Simulation summary

HfTiIr6 [P4/mmm, tetragonal] by DFT (r2SCAN) => unscreened free-electron (Drude) plasma energy 5.73 eV, lowest unscreened intraband plasma energy over electric-field directions 5.63 eV, total solar absorptance of an opaque surface 39 %, daylight transmission at 10 nm thickness 13 %, width of the energy range where the principal components of Re ε differ in sign 0.00 eV, mean interband ε″ (800–2500 nm) 33
Hf3ZnAl3 [C2/m, monoclinic] by DFT (r2SCAN) => unscreened free-electron (Drude) plasma energy 4.51 eV, lowest unscreened intraband plasma energy over electric-field directions 2.89 eV, lowest plasmon frequency 16.63 eV, total solar absorptance of an opaque surface 45 %, daylight transmission at 10 nm thickness 26 %, width of the energy range where the principal components of Re ε differ in sign 0.00 eV
HfSbAs [P4/nmm] by DFT (r2SCAN) => unscreened free-electron (Drude) plasma energy 4.80 eV, lowest unscreened intraband plasma energy over electric-field directions 2.55 eV, lowest plasmon frequency 18.59 eV, total solar absorptance of an opaque surface 45 %, daylight transmission at 10 nm thickness 19 %, width of the energy range where the principal components of Re ε differ in sign 0.00 eV
SrPdCuAl [R3m, rhombohedral] by DFT (r2SCAN) => unscreened free-electron (Drude) plasma energy 6.00 eV, lowest unscreened intraband plasma energy over electric-field directions 3.02 eV, lowest plasmon frequency 7.07 eV, localised surface plasmon Q factor (−ε_1/ε_2) for 633 nm light 1.5, total solar absorptance of an opaque surface 31 %, daylight transmission at 10 nm thickness 58 %